| Crystal | Space group | System | Method | Remark | Result |
|---|---|---|---|---|---|
| ZrMnGe | - | (001) surface slab, ~14 Å thick, indexed on the ordered crystal's axes, outermost Zr replaced by Ta | hybrid DFT (HSE06) | - | net magnetization 0.79 Bohr magnetons per atom |
| Pt2Fe2NiSi2 | Cm | - | hybrid DFT (HSE06) | - | net magnetization 0.95 Bohr magnetons per atom |
| (010)-oriented FeCoPt2 surface | Cm | film thickness 8.0 Å | vdW-DF-cx | - | work function 4.60 eV |
| CaSnO3 | R-3 | (10-11) surface, 18.2 Å film | HISS+SOC | - | CBM depth below vacuum 2.00 eV |
| (010)-oriented MnFe4PtNi2 surface | Cm | film thickness 6.8 Å | optPBE-vdW | - | net magnetization 2.04 Bohr magnetons per atom |
| α2-Ti3Al | - | Fe_Ti defect, 1 out of 18 | vdW-DF-cx | doubtful: the moment doesn't fit the electron count, so bands are partly filled on this k-mesh | total magnetic moment per cell 3.243 μ_B; highest spin magnetic moment among all atomic sites 2.264 μ_B |
| (10-10)-oriented Sr2MgNiIn6 surface | P-3m1 | film thickness 17.9 Å | DFT-PBEsol | doubtful | density of states N(E) averaged over approximately E_F ± 0.2 eV 0.546 states/eV per atom |
| Cs2AsF5 | I4mm | - | DFT-PBEsol | - | Hill-averaged shear modulus G_H 6.84 GPa; Hill Young's modulus E_H 18.08 GPa; elastic modulus C11 24.14 GPa; elastic modulus C12 10.24 GPa; elastic modulus C13 13.52 GPa |